Mg2Hg2SSe3 in P3m1 by HISS (remark: without LO-TO splitting) → highest optical phonon frequency at Γ 356 cm⁻¹
intermetallic Mo2RhCo in Pmmm, +3.6% axial strain in the [001] direction by DFT (r2SCAN) (remark: without LO-TO splitting) → highest optical phonon frequency at Γ 218 cm⁻¹
Ga4N3P in P3m1 by DFT (PBEsol) (remark: without LO-TO splitting) → highest optical phonon frequency at Γ 644 cm⁻¹
BaLu2Se3 in P-3m1 by MACE-MPA-0 (machine-learned potential) (remark: without LO-TO splitting) → highest optical phonon frequency at Γ 174 cm⁻¹